Calculated properties

Q: What does mBEEF give for TiSi3C4 (Amm2)?
A: The volume per atom is 10.9 Å3/atom.

Q: What does DFT (r2SCAN) give for monoclinic MgHg$_3$TeSe$_3$ (Cm)?
A: The volume per atom is 30.2 Å3/atom.

Task: estimate the PET-OMat-S (machine-learned potential) result for Cd2OTe (I-42d) (-1.5% biaxial strain in the (001) plane).
Answer: volume per atom 24.6 Å3/atom

Q: What does hybrid DFT (HSE06) give for Nb2WHfC4 (Pmmm)?
A: The volume per atom is 11.1 Å3/atom.

Q: What does DFT (r2SCAN) give for tetragonal Ir-Cu-Zn compound Ir$_2$CuZn (P4mm) (uniaxial strain ∥ [100]: +1.5%)?
A: The volume per atom is 13.5 Å3/atom.

Q: What does PBEsol+D3(BJ) give for monoclinic ZnAsS$_3$ (C2/m)?
A: The volume per atom is 19.1 Å3/atom.

Task: estimate the DFT (r2SCAN) result for orthorhombic In$_2$AlBN$_4$ (Amm2).
Answer: volume per atom 11.5 Å3/atom

Task: estimate the DFT (r2SCAN) result for tetragonal V-Nb-Mo compound V$_2$NbMo (P4/mmm).
Answer: volume per atom 15.0 Å3/atom